Computed values

## o-HfO₂ (space group Pca2₁, #29), fluorine dopant on an oxygen site complexed with a zirconium dopant on a hafnium site, charge 0, spin 1/2, on the O site with 3 Hf at a mean 2.10 Å, about C1 symmetry, nucleus: Hf with 7 O at 2.05 to 2.23 Å, 3.38 Å from the atom with the most spin
DD-PBE0 on HSE06 geometries results
remark: the electron may be partly the host's own
net spin on the atom (in its Voronoi cell): 0.019 electrons